Computed values

formula, symmetry, system, functional, remark, result, lab value
wurtzite-structure Zn₀.₆₇Mg₀.₃₃O with 4.17% cation-site occupancy by hafnium and 4.17% charge-compensating metal-site vacancies, -, "σ = 0, single SQS configuration, Zn₂₈Mg₁₆Hf₂O₄₈", r2SCAN+rVV10, -, density 4.950 g/cm³; effective polar phonon frequency (perpendicular to c) 442 cm-1; effective polar phonon frequency (along c) 319 cm-1, -
α-Ge, -, "Au in an interstitial position, net charge +1 per defect, number density 1 x 10^20/cm^3, scattering by free charge carriers excluded", HSE06 (partly with r2SCAN force constants) + T-matrix and Boltzmann transport, "the same calculation in r2SCAN missed its lab check on dopants that give free carriers; rough, as an atom is too loosely held to be harmonic", reduction of the lattice thermal conductivity at 300 K 59 %; added thermal resistivity at 300 K 22 m K/kW, -
"Si(100)-(2×1), with one H on each dimer atom", -, "reaction Hacac → acac* + H* (by O-H scission, opening one of the surface's Si-Si bonds; Hacac = acetylacetone (enol)), 1.18 nm² cell", r2SCAN+rVV10, this method missed its lab check on barriers; the saddle may be that of another motion, activation barrier (from the adsorbed state) 1.32 eV; transition-state energy (relative to the separated reactants) 0.93 eV, -
hexagonal La₂O₃, -, "Ti incorporated on the La sublattice, ground-state structure at each charge state q", DD-r2SCAN, not checked against measurements, transition level above valence band (+1/0) 4.41 eV; pressure coefficient of the transition level's height above the valence band (+1/0) -19 meV/GPa; pressure coefficient of the transition level's depth below the conduction band (+1/0) 22 meV/GPa, -
H⁻ + ReO dissociation channel of isolated Re(O)H⁻, -, -, ωB97M-V//ωB97X-D3(BJ), not checked against measurements; a ground state's spin is unsure; lacks the spin-orbit correction, dissociation energy at 0 K 3.82 eV, -
amorphous oxide with a metal composition of In:Ga:Zn = 1:2:1, -, "In atom (bonded to 5 O at 2.06 to 2.16 Å), quenched, defect-free, sample ID 2", r2SCAN with semicore states, "such values missed their lab check, which had only other elements; a learned potential made the glass", quadrupole coupling C_Q of ¹¹⁵In 172 MHz, -
bixbyite In₂O₃, -, "pair made of N incorporated on the O sublattice and an O monovacancy, charge +1, atom: N with 4 In at 2.10 to 2.23 Å, part of the defect", r²SCAN, -, Bader charge of N (ground state) -1.46 e, -
wurtzite ZnO alloyed with Ca at 4.17% of the cation sites, -, "σ = 0, single SQS configuration, Zn₄₆Ca₂O₄₈", PBEsol, the same calculation in r2SCAN+rVV10 missed its lab check, optical permittivity perpendicular to c 5.05; optical permittivity along c 5.11, -
zinc blende GaP, "F4̄3m, cubic", Ge incorporated on the Ga sublattice, DD-RSH-CAM, a lower state may be missing; a charge may not be stable; this method missed its lab check, transition level above valence band (+1/0) 2.06 eV; transition level below conduction band (+1/0) 0.25 eV; transition level above valence band (0/-1) 2.26 eV; transition level below conduction band (0/-1) 0.05 eV, "GaP (F-43m): defect level below the conduction band 0.204 eV (for Ge, donor), defect level above the valence band 0.265 eV (for Ge, acceptor); GaP (zincblende, F-43m): defect level below the conduction band 0.204 eV (for Ge, donor, Ga site)"
H₂* → 2 H* on Al/Ni-terminated NiAl(110), -, -, rev-vdW-DF2, this method missed its lab check; DFT didn't follow the whole path, activation barrier from the adsorbed reactant 0.21 eV; energy of the transition state relative to the gas-phase reactant 0.17 eV, -
amorphous In-Ga mixed oxide with a molar In-to-Ga ratio of 3:1, -, "In atom (bonded to 7 O at 2.13 to 2.62 Å), quenched, defect-free, sample ID 3", r2SCAN with semicore states, "such values missed their lab check, which had only other elements; a learned potential made the glass", quadrupole coupling C_Q of ¹¹⁵In -151 MHz, -
Mo(CO)₅ + Cl⁺ dissociation channel of isolated MoCl(CO)₅⁺, -, -, ωB97M-V//ωB97X-D3(BJ), not checked against measurements; far from the other functionals, dissociation energy at 0 K 8.15 eV, -
gaseous ZrH⁻, -, "triplet, anion of: zirconium monohydride", r2SCAN-D4//ωB97X-D3(BJ), "the singlet is spin-contaminated, so the true gap is probably about twice this", electronic energy of the singlet relative to the triplet 0.27 eV, -
amorphous In-Zn mixed oxide with a molar In-to-Zn ratio of 1:3, -, "O atom (bonded to 2 In and 2 Zn; 3.77 Å from the defect) at interstitial H (charge +1; as a hydroxyl; nearest metals Zn at 2.4 Å, Zn at 2.4 Å, Zn at 2.4 Å, In at 2.5 Å and In at 2.7 Å)", LAK on r2SCAN geometries, such values missed their lab check; a learned potential made the glass, quadrupole coupling C_Q of ¹⁷O -2.19 MHz, -
wet-etch step in which aqueous OH⁻ and N(CH₃)₄⁺ together break the Si-Ge bond of the SiGe model SiH₂(GeH₃)-GeH₃, -, "3 extra explicit H2O, [preassociated etchant] = 1 M, associative mechanism", ωB97M-V/SMD//B3LYP-D4, this method missed its lab check; a structure keeps a stray imaginary mode; the vibrations don't confirm a saddle, electronic energy of the first transition state relative to the separated reactants (Si-O forms) -21.2 kJ/mol, -
amorphous In-Ga-Zn oxide (In:Ga:Zn = 2:2:1), -, "In atom (bonded to 5 O; 3.94 Å from the defect) at interstitial H (charge -1; as a hydroxyl; nearest metals Zn at 2.5 Å, In at 2.7 Å, Zn at 2.7 Å, In at 3.0 Å and Ga at 3.1 Å)", r²SCAN, "not checked against measurements; a learned potential made the glass; metals trap two of the electrons, and in HSE06 such forms are almost never as stable as charge +1; without the cell's charged background, about 0.2 eV higher per unit of positive charge; with the core hole its sign may differ", initial-state In 1s binding-energy shift (relative to its element's mean in the defect-free film) -0.36 eV; initial-state In 1s binding-energy shift (relative to the same atom without the defect) 0.03 eV, -
gas-phase reaction Si(nBu)(OMe)3 → SiH(OMe)3 + C4H8, -, C4H8: 1-butene, ωB97M-V//PBE0-D3(BJ), not checked against measurements, reaction enthalpy at 298 K 129.9 kJ/mol; Gibbs energy of reaction at 298 K and 1 bar 76 kJ/mol; Gibbs energy of reaction at 500 K and 1 bar 37 kJ/mol; Gibbs energy of reaction at 700 K and 1 bar -1 kJ/mol, -
"hydrogenated amorphous silicon carbide (a-SiC:H, 42 at.% H, Si₄₀C₄₄H₆₀ cell)", -, "one Kr atom, diffusion bottleneck in a single cell, its center 1.01 Å from the closest atom of the guest-free glass, closest contact d(Kr–H) = 2.29 Å", r2SCAN+rVV10, not checked against measurements; the glass is a bond-switching model, "barrier to permeation (highest point of the easiest path through the glass, relative to the free gas) 3.20 eV; barrier to diffusion (highest point of the easiest path through the glass, relative to the lowest site) 2.99 eV; zero-point correction to the barrier to permeation 0.02 eV", -
fluorinated silica glass (SiOF) at 7 at.% F (simulated as Si₃₆F₈O₆₈), -, "reaction Si-O + HCl → Si-Cl + H-O of one molecule with one Si-O bond, one scissile bond of 1.63 Å selected for a low-lying transition state, with 4 O around the target Si and 2 Si around the leaving O, whose other bond is at 132° to it", rev-vdW-DF2 on r2SCAN+rVV10 geometries, "barely checked against measurements; the glass is a bond-switching model; probably about 0.2 eV too low, to judge by coupled cluster on molecules; the highest of 2 saddles", transition-state energy (relative to the free gas and the empty glass) 0.83 eV; activation barrier (from the molecule's lowest state beside the bond) 1.26 eV, -
amorphous oxide with a metal composition of In:Ga:Zn = 1:1:4, -, "O atom (neighbours Ga at 1.87 Å (which has 4 O), Zn at 2.02 Å (4 O), Zn at 2.08 Å (4 O), Zn at 2.31 Å (4 O); 2.75 Å from the defect) at an O vacancy holding one H (charge +1; as H on metal; the missing O was bonded to 2 Ga and 1 Zn; nearest metals Zn at 1.9 Å, Ga at 1.9 Å, Ga at 1.9 Å, Ga at 3.2 Å and Ga at 3.4 Å)", LAK ΔSCF on r2SCAN geometries, "not checked against measurements; a learned potential made the glass; without the cell's charged background, about 0.2 eV higher per unit of positive charge", core-level O 1s binding-energy shift (relative to its element's mean in the defect-free film) 0.29 eV, -
amorphous In-Ga mixed oxide with a molar In-to-Ga ratio of 2:1, -, "Ga atom (bonded to 5 O at 1.93 to 2.00 Å), quenched, defect-free, sample ID 2", LAK on r2SCAN geometries, such values missed their lab check; a learned potential made the glass, quadrupole coupling C_Q of ⁷¹Ga 15.4 MHz, -
Al substituting for Si at the coincidence interface of tetragonal MoSi₂(110) with Ti-terminated TiN(111), -, "substituting on the most open Si site, one solute atom per 0.71 nm², matched at 4:9 surface cells, rotated by 0.1°, TiN strained by 0.9% and 0.6%", r²SCAN, "not checked against measurements; an idealized interface, with no sites tried inside the TiN", segregation energy from a substitutional site in bulk MoSi2 (negative if bound) 0.01 eV, -
supported In_5 cluster on bare MgO(100), -, "lowest-energy geometry found, no chemical reaction with the support", rev-vdW-DF2, the same calculation in r2SCAN+rVV10 missed its lab check, binding energy per atom against isolated adatoms (positive if bound) 1.01 eV; energy to detach one atom as an isolated adatom 0.80 eV; binding energy per atom against free atoms (positive if bound) 1.72 eV; energy to split into adsorbed clusters of 3 and 2 atoms 1.60 eV, -
gaseous Ta(SH)2⁺, -, "singlet, rearranged, cation of: bis(sulfanyl)tantalum", ωB97X-D3(BJ), -, Hirshfeld charge on the Ta atom 0.88 e, -